{"formula": "reaction Ir(C2H5)F5* + H* → IrF5* + C2H6* on the Ir(111) surface", "xc": "rev-vdW-DF2", "remark": "the saddle is only one stage's, and another may be higher; DFT didn't follow the whole path; further bonds break past the saddle", "iridium-carbon distance in the activated complex (bond being broken) [Å]": 3.07, "dTS(C-H), forming bond [Å]": 1.15, "magnitude of the TS imaginary frequency with the slab atoms held fixed [cm^-1]": 118, "transition-state net Bader charge of the adsorbate [e]": -1.02, "ZPE(TS) − ZPE(reactant state) [eV]": 0.05}